Computed values

formula	case	functional	remark	stable charge state throughout the Si band gap [e]
a Si dangling bond (backed by three O) with added NH2 near the interface of nitrided SiO2 on Si(001)	5.9 Å into the amorphous SiO2 from interface 1	HSE06	one site in one model; shallow levels aren't counted; a lower structure may be missing	0.00